CrCo$_{4}$Ga$_{3}$ (space group P4/mmm) (external pressure of 8 GPa) was studied in PET-OMat-S (machine-learned potential), where its volume equals 11.4 Å³/atom.
Within PET-OMat-S (machine-learned potential), Cs$_{2}$ZnSi (space group Cmcm) is found to have a volume of 39.4 Å³/atom.
Ta$_{7}$W (space group R$\bar{3}$m) was studied in optB88-vdW, where its volume equals 17.9 Å³/atom.
Zr$_{2}$NiBiP (space group P6$_{3}$/mmc) was studied in PBEsol, where its volume equals 18.6 Å³/atom.
Sc5Bi (space group Cmmm) was studied in PBEsol, where its volume equals 23.2 Å³/atom.
Ni$_{2}$CuAl$_{5}$ (space group Imm2) was studied in PBEsol, where its volume equals 13.1 Å³/atom.
Pt$_{2}$BiN$_{3}$ (space group P2$_{1}$) was studied in PET-MAD-S 1.6 (machine-learned potential), where its volume equals 15.6 Å³/atom.
Li$_{2}$HfZr$_{3}$N$_{6}$ (space group Cm) (external pressure of 2 GPa) was studied in PBEsol, where its volume equals 11.4 Å³/atom.